formula, symmetry, system, method, remark, me* [mₑ]
ordered Si0.75Ge0.25S, Cm, -, r²SCAN+D3(BJ), doubtful: the gap is so narrow that the bands may be inverted, 0.26
Cs2NbSeCl5, I4mm, -, MS2, -, 2.63
Sr2Sc2Ag2Te3Se3, Amm2, -, mTASK, -, 0.84
B4P3N, Imm2, -, M06-SX, -, 0.35
Cs3RbNa2As2, P3m1, -, r2SCAN, -, 0.17
Sr3STeSe, P2/m, -, PBEsol, doubtful, 0.36
Hf2SSe3, Pmn21, "sheet, 2 layers", HSE06+D3, -, 0.36
HgGa2Se2, C2/m, -, LDA, -, 0.11
Cd2Zn4STe5, Cm, -, PBEsol, -, 0.08
Ba3Si2GeO9, R-3m, -, r2SCAN, -, 0.39
aurous iodide, C2/m, "2D sheet, 2 layers", MS0, -, 1.51
LaHCl2, R3m, -, r²SCAN+D3(BJ), -, 3.32
CsNa2H2F, Immm, -, r²SCAN+rVV10, -, 0.51
Rb2InBiBr6, R3, -, r2SCAN, -, 0.43
Cu2ZnSiSSe3, Cm, -, r2SCAN, -, 0.15
Be3Zn3Si5GeAs12, P1, -, r2SCAN, doubtful, 0.60
Y2O2BrI, P4mm, "2D sheet, 1 layer", r²SCAN+D3(BJ), -, 2.68
Sr4P2ClBr, P2/m, -, r2SCAN, doubtful, 0.46
Na5AgAs2S8, Pm, -, PBEsol, doubtful, 0.38
Ca2MgO3, P-3m1, -, TASK, -, 0.73
Tl2O2ClBr, Pmm2, "sheet, 1 layer", rVV10, -, 0.35
ScAsS4, P-1, -, rev-vdW-DF2, -, 0.80
Rb3BiS4, I-43m, -, PBEsol, -, 0.84
strontium tellurate, C2/c, -, N12, -, 0.47